crystal; space group; case; theory; remark; result
cubic Ag₄InBi; F4̄3m; neutral In_{Bi} center, 24 atoms per supercell, pure elements as reference; WC; doubtful: it includes the strain energy of another functional's geometry; defect formation energy 0.21 eV
wurtzite InN; P63mc; Co substituting for In, 1 in 18; PBEsol; -; "net spin magnetic moment per cell 4.075 Bohr magnetons; largest local spin magnetic moment μ_spin 2.624 Bohr magnetons"
rhombohedral BaCa₂Zn₂Ga₂(112̄0) surface; R3̄m; film thickness 4.5 Å; PET-MAD-S 1.6 (machine-learned potential); -; surface energy γ 0.66 J/m²
orthorhombic Y₅PtTe₄; Fmmm; Sc_{Y} center (next to 6 Te), substitution level 1/15; r2SCAN; doubtful: the cell, or its vacuum, may be too small for this result; average distance from the impurity site to the 6 nearest atoms 3.038 angstrom
tetragonal SrPdSi₃; I4mm; As_{Si} center (5-fold site), substitution level 1/27; r2SCAN; doubtful: the k-mesh, or the interpolation on it, may be too coarse; cell length c 10.04 angstrom
TiV2Ir; P42/mmc; neutral Ti vacancy, 32-atom cell, from the pure elements; PBEsol; -; defect formation energy 2.38 eV
tetragonal Ti₅Mo₃(110) surface; P4/mmm; film thickness 6.7 Å; PBEsol; -; electron work function 4.73 eV
orthorhombic TiMoGe₄; F222; -; r2SCAN; -; density of states within about 0.4 eV of the Fermi energy 0.421 states/eV per atom
tetragonal CrAg₈; I4/mmm; -; PBEsol+DMFT; -; "maximum long-time d-shell magnetic moment in the paramagnetic phase 4.605 Bohr magnetons; maximum short-time (τ = 0) d-shell moment 4.650 Bohr magnetons"
Hf3ZrBi2P2; P3m1; (11-20) surface, 5.7 Å film; PET-OMAD-S (machine-learned potential); -; surface energy γ 1.55 J/m²
orthorhombic RhPt₃In(001) surface; Cmcm; film thickness 5.9 Å; rev-vdW-DF2; -; electron work function 5.36 eV
ZnBi2O6; P-31m; (10-10) surface, 9.5 Å film; PBEsol; -; surface energy γ 1.52 J/m²